Calculated properties

Within r2SCAN on HSE06 geometries, N on O's site next to Zr on Al's site in alpha-Al2O3 (space group R-3c) (charge -1, spin 1/2, about C1 symmetry, nucleus: Al with 6 O at 1.80 to 2.02 Å, 3.21 Å from the atom with the most spin) is found to have a ²⁷Al C<sub>Q</sub> of -4.57 MHz and an integrated spin magnetization in the atom's Voronoi volume of 0.007 electrons. Within DD-PBE0 on HSE06 geometries, C<sub>Si</sub>–Al<sub>Si</sub> in 4H-SiC (space group P6<sub>3</sub>mc) (4H polytype, charge 0, spin 1/2, on the quasi-cubic site of Si and the quasi-cubic site of Si, about C1 symmetry, nucleus: Al with 4 C at 1.95 to 2.16 Å, part of the defect, 2.16 Å from the atom with the most spin) is found to have a ²⁷Al C<sub>Q</sub> of 13.4 MHz and an integrated spin magnetization in the atom's Voronoi volume of 0.043 electrons. Si<sub>Al</sub>–Ca<sub>Al</sub> in wurtzite AlN (space group P6<sub>3</sub>mc) (charge +1, spin 1/2, about C1 symmetry, nucleus: Al with 4 N at 1.86 to 1.90 Å, 1.9 Å from the atom with the most spin, the higher in isotropic coupling's size of 2 such) was studied in PBEsol on HSE06 geometries, where its ²⁷Al C<sub>Q</sub> equals 4.82 MHz and its integrated spin magnetization in the atom's Voronoi volume equals -0.002 electrons.